DFT results

Mo(N(CH3)2)4* on Mo(321) with a preadsorbed B coverage of 16.2 nm⁻², simulation cell of 1.67 nm² in the surface plane; RPBE//rev-vdW-DF2 (remark: the same calculation in rev-vdW-DF2 missed its lab check on clean surfaces; includes a transfer of charge that depends on the cell, and is probably overstated; an adsorbed state may be short-lived; the clean surface was searched harder than the layer; it binds differently on the clean surface); change in adsorption energy from the clean surface (positive if weaker) 1.04 eV
CH3 adsorbed on Rh(111) precovered with 1.9 (Cp) per nm², 1.57 nm² cell; r2SCAN+rVV10//rev-vdW-DF2 (remark: the same calculation in rev-vdW-DF2 missed its lab check on clean surfaces; the slab's lower magnetic state isn't used; the clean surface's cell may differ in width); change in adsorption energy from the clean surface (positive if weaker) 0.20 eV